DFT results

Calculations on a-InGaZnO (In:Ga:Zn = 5:1:3) (no defects introduced) with LAK on r2SCAN geometries (remark: such values missed their lab check; a learned potential made the glass) yield an average magnitude of the ¹⁷O quadrupole coupling constant C_Q (mean of 4 melt-quenched structures) of 2.78 MHz, a mean absolute ¹⁷O quadrupolar coupling constant C_Q (minimum of 4 quenched samples) of 2.62 MHz, a ¹⁷O NMR quadrupolar coupling C_Q (mean absolute value, maximum over 4 melt-quench models) of 2.91 MHz, a scatter (1σ) of the mean size of the quadrupole coupling C_Q of ¹⁷O (over 4 quenched samples) of 0.14 MHz, a mean size of the quadrupole coupling C_Q of ⁶⁷Zn (mean over 4 quenched samples) of 21.4 MHz and a mean size of the quadrupole coupling C_Q of ⁶⁷Zn (lowest of 4 quenched samples) of 19.9 MHz.

Calculations on the 96 O atoms in a-GaZnO (Ga:Zn = 2:1) (defect-free quenched configuration #2) with HSE06 on r2SCAN geometries (remark: such values missed their lab check; a learned potential made the glass) yield an average absolute nuclear quadrupole coupling constant C_Q of ¹⁷O across all sites of 4.92 MHz, a mean absolute ¹⁷O quadrupolar coupling constant C_Q over the 76 sites coordinated by 3 metal atoms of 5.27 MHz and a mean absolute ¹⁷O quadrupolar coupling constant C_Q over the 18 sites coordinated by 4 metal atoms of 3.45 MHz.

With HSE06 on r2SCAN geometries, we obtain for the 78 O atoms in a-GaZnO (Ga:Zn = 1:5) (defect-free quenched configuration #2) (remark: such values missed their lab check; a learned potential made the glass) an average absolute nuclear quadrupole coupling constant C_Q of ¹⁷O across all sites of 3.20 MHz, a mean absolute ¹⁷O quadrupolar coupling constant C_Q over the 23 sites coordinated by 3 metal atoms of 4.70 MHz and a mean absolute ¹⁷O quadrupolar coupling constant C_Q over the 54 sites coordinated by 4 metal atoms of 2.59 MHz.

Calculations on the 84 O atoms in a-InZnO (In:Zn = 1:2) (defect-free quenched configuration #2) with LAK on r2SCAN geometries (remark: such values missed their lab check; a learned potential made the glass) yield an average absolute nuclear quadrupole coupling constant C_Q of ¹⁷O across all sites of 2.57 MHz, a mean absolute ¹⁷O quadrupolar coupling constant C_Q over the 12 sites coordinated by 3 metal atoms of 3.75 MHz, a mean absolute ¹⁷O quadrupolar coupling constant C_Q over the 69 sites coordinated by 4 metal atoms of 2.40 MHz and a mean absolute ¹⁷O quadrupolar coupling constant C_Q over the 3 sites coordinated by 5 metal atoms of 1.70 MHz.

With LAK on r2SCAN geometries, we obtain for the 90 O atoms in a-InZnO (In:Zn = 1:1) (defect-free quenched configuration #4) (remark: such values missed their lab check; a learned potential made the glass) an average absolute nuclear quadrupole coupling constant C_Q of ¹⁷O across all sites of 2.41 MHz, a mean absolute ¹⁷O quadrupolar coupling constant C_Q over the 13 sites coordinated by 3 metal atoms of 3.83 MHz, a mean absolute ¹⁷O quadrupolar coupling constant C_Q over the 73 sites coordinated by 4 metal atoms of 2.17 MHz and a mean absolute ¹⁷O quadrupolar coupling constant C_Q over the 4 sites coordinated by 5 metal atoms of 2.17 MHz.

Calculations on the 108 O atoms in amorphous In-Ga oxide (In:Ga = 1:1) (defect-free, quenched sample 2) with HSE06 on r2SCAN geometries (remark: such values missed their lab check; a learned potential made the glass) yield an average absolute nuclear quadrupole coupling constant C_Q of ¹⁷O across all sites of 4.19 MHz, a mean absolute ¹⁷O quadrupolar coupling constant C_Q over the 64 sites coordinated by 3 metal atoms of 5.20 MHz and a mean absolute ¹⁷O quadrupolar coupling constant C_Q over the 44 sites coordinated by 4 metal atoms of 2.73 MHz.

With r2SCAN with semicore states, we obtain for the 91 O atoms in a-InGaZnO (In:Ga:Zn = 2:1:2) (defect-free quenched configuration #2) (remark: such values missed their lab check; a learned potential made the glass) an average absolute nuclear quadrupole coupling constant C_Q of ¹⁷O across all sites of 3.04 MHz, a mean absolute ¹⁷O quadrupolar coupling constant C_Q over the 29 sites coordinated by 3 metal atoms of 4.58 MHz and a mean absolute ¹⁷O quadrupolar coupling constant C_Q over the 61 sites coordinated by 4 metal atoms of 2.33 MHz.

With r2SCAN, we obtain for the 96 O atoms in amorphous InGaZnO4 (cooled at 3 K/ps) (defect-free, quenched sample 1) (remark: such values missed their lab check; a learned potential made the glass) an average absolute nuclear quadrupole coupling constant C_Q of ¹⁷O across all sites of 3.64 MHz, a mean absolute ¹⁷O quadrupolar coupling constant C_Q over the 46 sites coordinated by 3 metal atoms of 4.74 MHz and a mean absolute ¹⁷O quadrupolar coupling constant C_Q over the 50 sites coordinated by 4 metal atoms of 2.63 MHz.